DFT results

At the DFT-HSE06 level, a tetragonal Y2MnO8As(310) slab (I-4m2) (outermost layer O, subsurface O, O, YAs and O, from the bulk band edges) shows an ionization potential of 8.3 eV.

According to r²SCAN+rVV10, a tetragonal ordered MgSn0.5Si0.5As2(001) slab (I-4) (outermost layer half a layer of MgSn, subsurface 2 As, from the bulk band edges) has an ionization potential of 5.5 eV.

At the DFT-r2SCAN level, the (121) surface of Ba4SrF10 (I4/m) (ending in F over 4 F, from the bulk band edges) shows an ionization potential of 7.9 eV.

At the DFT-HSE06 level, the (010) surface of ScMoO4 (Pbcn) (ending in 2 O over Mo, from the bulk band edges) shows an ionization potential of 5.4 eV.

According to r²SCAN+U, a rock-salt nickelous oxide(210) slab (outermost layer NiO, subsurface NiO, from the bulk band edges) has an ionization potential of 5.5 eV. Measurements on NiO (Fm-3m) find an ionisation energy of 5.4 eV.

At the DFT-HSE06 level, an orthorhombic MgLi2Br4(010) slab (Cmmm) (outermost layer half a layer of MgBr2, subsurface Br, from the bulk band edges) shows an ionization potential of 7.7 eV.

At the DFT-r2SCAN level, a tetragonal ZnCe2BaS5(101) slab (I4/mcm) (outermost layer half a layer of S, subsurface S and Ce, from the bulk band edges) shows an ionization potential of 4.8 eV.

At the r²SCAN+U level, a trigonal MnZnMgF6(10-11) slab (P-31c) (outermost layer F, subsurface F and Mg, from the bulk band edges) shows an ionization potential of 6.5 eV.

According to DFT-r2SCAN, the (101) surface of BiMnS2Cl (Pnma) (ending in Cl over S, from the bulk band edges) has an ionization potential of 5.9 eV.

At the DFT-HSE06 level, a tetragonal AlIn2P3(100) slab (I-4m2) (outermost layer AlIn2P3, subsurface AlIn2P3, from the bulk band edges) shows an ionization potential of 5.7 eV.

At the DFT-r2SCAN level, a nine-layer rhombohedral barium ruthenium trioxide(10-14) slab (outermost layer Ru, subsurface 2 O, from the bulk band edges) shows an ionization potential of 4.4 eV.

At the DFT-HSE06 level, the (100) surface of AlNb4Te4Se4 (F-43m) (ending in Te2Se2 over Nb, from the bulk band edges) shows an ionization potential of 5.4 eV.

According to DFT-r2SCAN, the (110) surface of K3ZnH5 (I4/mcm) (ending in K over 2 H, from the bulk band edges) has an ionization potential of 3.8 eV.

At the DFT-HSE06 level, a tetragonal ordered Hf0.75Ti0.25O2(112) slab (I-42m) (outermost layer O, subsurface O and 2 O, from the bulk band edges) shows an ionization potential of 8.2 eV.

According to DFT-HSE06, a filled skutterudite Ru4ThP12(211) slab (outermost layer Ru (out of ThRu2), subsurface P, from the bulk band edges) has an ionization potential of 4.1 eV.

According to DFT-r2SCAN, a tetragonal Pt4Ti2HfSb4(001) slab (I-42m) (outermost layer half a layer of Pt, subsurface HfSb2, from the bulk band edges) has an ionization potential of 4.9 eV.

At the DFT-r2SCAN level, an orthorhombic Sn4AuK3(110) slab (Pmmn) (outermost layer half a layer of K, subsurface K and Sn, from the bulk band edges) shows an ionization potential of 2.8 eV.

According to r²SCAN+U, an orthorhombic V3MgO7(100) slab (Pnma) (outermost layer Mg, subsurface 2 O, O and 2 V, from the bulk band edges) has an ionization potential of 4.5 eV.

At the DFT-HSE06 level, a triclinic ordered Ga1.75Al0.25O3(010) slab (P-1) (outermost layer O, subsurface Ga, O and Ga, from the bulk band edges) shows an ionization potential of 8.7 eV.

At the DFT-r2SCAN level, the (010) surface of ZnGaON (Pca21) (ending in ZnO over GaN, from the bulk band edges) shows an ionization potential of 5.7 eV.

According to DFT-HSE06, the (101) surface of Sr2GaSbO6 (I4/m) (ending in half a plane of Ga over O, from the bulk band edges) has an ionization potential of 5.8 eV.

At the DFT-HSE06 level, a tetragonal TiCu4Se4(001) slab (I-42m) (outermost layer half a layer of Cu, subsurface 2 Se, from the bulk band edges) shows an ionization potential of 4.6 eV.

According to DFT-HSE06, the (100) surface of HgCd3Se4 (P-43m) (ending in Cd (out of HgCd) over 2 Se, from the bulk band edges) has an ionization potential of 5.8 eV.

At the DFT-HSE06 level, a monoclinic ordered AgGaTe1.5S0.5(110) slab (C2) (outermost layer Ag, subsurface Te, from the bulk band edges) shows an ionization potential of 5.3 eV.

At the DFT-HSE06 level, a monoclinic CdCu2SiTeS3(110) slab (Cm) (outermost layer half a layer of Cd, subsurface S, from the bulk band edges) shows an ionization potential of 5.8 eV.

According to DFT-r2SCAN, a tetragonal BeLiAs(001) slab (P4/nmm) (outermost layer Li, subsurface As, from the bulk band edges) has an ionization potential of 3.2 eV.

According to DFT-HSE06, an orthorhombic cobalt phosphoselenide(010) slab (Pbca) (outermost layer Se, subsurface CoP, from the bulk band edges) has an ionization potential of 5.9 eV.

According to DFT-HSE06, the (110) surface of Mg2TeSe (I-42d) (ending in Mg over TeSe, from the bulk band edges) has an ionization potential of 6.5 eV.

According to r²SCAN+U, a monoclinic FeCa2SbO6(010) slab (P2_1/c) (outermost layer 2 O, subsurface Ca, from the bulk band edges) has an ionization potential of 6.7 eV.

According to DFT-r2SCAN, a cubic RuSeS(111) slab (P2_13) (outermost layer 3 S, subsurface Se, from the bulk band edges) has an ionization potential of 6.2 eV.

According to DFT-r2SCAN, an olivine MgLiAsO4(101) slab (outermost layer half a layer of Li, subsurface 2 O, from the bulk band edges) has an ionization potential of 6.5 eV.

According to DFT-r2SCAN, a monoclinic barium disilicate(10-1) slab (outermost layer O (out of SiO), subsurface Ba, half a layer of O, Si (out of SiO) and O, from the bulk band edges) has an ionization potential of 5.8 eV.